DFT results

formula  symmetry  method  result
VPd2Pt  P4/mmm  r²SCAN  absolute value of the spin moment μ_S at the V site (SOC included) 1.78 μB
Ag2AuF6  P21/c  r²SCAN  absolute value of the spin moment μ_S at the Ag site (SOC included) 0.30 μB; total spin magnetization with SOC 0.97 μB per formula unit
Np3CmO8  P-1  r²SCAN+U  abs(m_s) on Cm (SOC) 6.22 μB; total spin magnetization with SOC 14.48 μB per formula unit
SrCmIO6  P-31c  r²SCAN  abs(m_s) on Cm (SOC) 6.21 μB
Mn2IrGa  P4/mmm  r²SCAN  absolute value of the spin moment μ_S at the Mn site (SOC included) 3.65 μB
Rb2MgPa2Se6  C2/m  r²SCAN+rVV10  absolute value of the spin moment μ_S at the Pa site (SOC included) 0.89 μB
Fr2TlFeO4  I-4  r²SCAN+U  absolute value of the spin moment μ_S at the Fe site (SOC included) 3.73 μB
WCrCoIr  Pmmm  r²SCAN  absolute value of the spin moment μ_S at the W site (SOC included) 0.28 μB; absolute value of the spin moment μ_S at the Cr site (SOC included) 2.05 μB; absolute value of the spin moment μ_S at the Co site (SOC included) 0.93 μB; total spin magnetization with SOC 0.95 μB per formula unit